DFT results

Formula  Symmetry  Functional  Result
monoclinic Ca1 Mg3 N6 Ta2  C2/m  r2SCAN meta-GGA  density-of-states mass of conduction electrons 0.60 m_e; effective DOS N_c (T = 300 K) 1.2e+19 cm⁻³; energy distance from the lowest conduction band to the next 0.56 eV; hole effective mass m_h* 0.76 m_e; DOS effective mass m*_DOS (holes) 1.2 m_e; VB effective density of states at room temperature 3.2e+19 cm⁻³
SmVO4  I41/a  r2SCAN meta-GGA  density-of-states mass of conduction electrons 6.3 m_e; effective DOS N_c (T = 300 K) 4e+20 cm⁻³; energy distance from the lowest conduction band to the next 0.00 eV; hole effective mass m_h* 3.1 m_e; DOS effective mass m*_DOS (holes) 6.3 m_e; VB effective density of states at room temperature 4e+20 cm⁻³
monoclinic S2 Sn1 Sr1  Cm  r2SCAN+rVV10  density-of-states mass of conduction electrons 0.41 m_e; effective DOS N_c (T = 300 K) 6.7e+18 cm⁻³; energy distance from the lowest conduction band to the next 0.67 eV; hole effective mass m_h* 0.18 m_e; DOS effective mass m*_DOS (holes) 0.29 m_e; VB effective density of states at room temperature 3.9e+18 cm⁻³
Sr2CoMoO6  C2/m  r2SCAN+U  density-of-states mass of conduction electrons 2.4 m_e; effective DOS N_c (T = 300 K) 9.3e+19 cm⁻³; CB1–CB2 separation within the CBM spin channel 0.24 eV; hole effective mass m_h* 5.7 m_e; DOS effective mass m*_DOS (holes) 9.0 m_e; VB effective density of states at room temperature 6.8e+20 cm⁻³
Cs3La3ZrSe8  R-3m  r2SCAN+rVV10  density-of-states mass of conduction electrons 0.73 m_e; effective DOS N_c (T = 300 K) 1.6e+19 cm⁻³; energy distance from the lowest conduction band to the next 0.27 eV; hole effective mass m_h* 1.1 m_e; DOS effective mass m*_DOS (holes) 2.4 m_e; VB effective density of states at room temperature 9.2e+19 cm⁻³
Na3Li3MnCl8  R-3m  r2SCAN+U  density-of-states mass of conduction electrons 10 m_e; effective DOS N_c (T = 300 K) 8e+20 cm⁻³; CB1–CB2 separation within the CBM spin channel 0.00 eV; hole effective mass m_h* 2.9 m_e; DOS effective mass m*_DOS (holes) 3.8 m_e; VB effective density of states at room temperature 1.9e+20 cm⁻³
monoclinic Ag1 Cu1 P2 Rb4  C2/m  r2SCAN+rVV10  density-of-states mass of conduction electrons 0.48 m_e; effective DOS N_c (T = 300 K) 8.5e+18 cm⁻³; energy distance from the lowest conduction band to the next 0.30 eV; hole effective mass m_h* 3.2 m_e; DOS effective mass m*_DOS (holes) 2.7 m_e; VB effective density of states at room temperature 1.1e+20 cm⁻³
monoclinic In1 La2 O6 Rb3  C2/m  r2SCAN meta-GGA  density-of-states mass of conduction electrons 0.45 m_e; effective DOS N_c (T = 300 K) 7.7e+18 cm⁻³; energy distance from the lowest conduction band to the next 1.57 eV; hole effective mass m_h* 2.9 m_e; DOS effective mass m*_DOS (holes) 9.1 m_e; VB effective density of states at room temperature 6.9e+20 cm⁻³
monoclinic Ba6 F3 N1 P2  C2/m  r2SCAN+rVV10  density-of-states mass of conduction electrons 0.85 m_e; effective DOS N_c (T = 300 K) 2e+19 cm⁻³; energy distance from the lowest conduction band to the next 0.53 eV; hole effective mass m_h* 3.7 m_e; DOS effective mass m*_DOS (holes) 6.4 m_e; VB effective density of states at room temperature 4.1e+20 cm⁻³
monoclinic Ba1 Bi2 F8  C2/m  r2SCAN meta-GGA  density-of-states mass of conduction electrons 1.4 m_e; effective DOS N_c (T = 300 K) 4.2e+19 cm⁻³; energy distance from the lowest conduction band to the next 1.00 eV; hole effective mass m_h* 1.8 m_e; DOS effective mass m*_DOS (holes) 2.8 m_e; VB effective density of states at room temperature 1.2e+20 cm⁻³
rhombohedral Cu1 La2 O6 Rh1  R-3  r2SCAN meta-GGA  density-of-states mass of conduction electrons 9.1 m_e; effective DOS N_c (T = 300 K) 6.9e+20 cm⁻³; CB1–CB2 separation within the CBM spin channel 0.01 eV; ΔE from CBM to opposite-spin CBM 1.89 eV; hole effective mass m_h* 1.6 m_e; DOS effective mass m*_DOS (holes) 3.2 m_e
monoclinic Be1 F5 Mg1 Na1  C2/c  r2SCAN meta-GGA  density-of-states mass of conduction electrons 0.59 m_e; effective DOS N_c (T = 300 K) 1.1e+19 cm⁻³; energy distance from the lowest conduction band to the next 3.33 eV; hole effective mass m_h* 16 m_e; DOS effective mass m*_DOS (holes) 23 m_e; VB effective density of states at room temperature 2.7e+21 cm⁻³